Simulation summary

According to B3LYP-D4/C-PCM with 12 explicit outer waters, [CoI(H2O)5]⁺ in aqueous solution (octahedral, quartet) has an average Co–I bond length of 2.882 angstrom, a mean Co–O(aqua) distance of 2.139 angstrom, a n_HB donated to outer-shell waters of 9 and a number of HOH···solute hydrogen bonds from the outer waters of 5.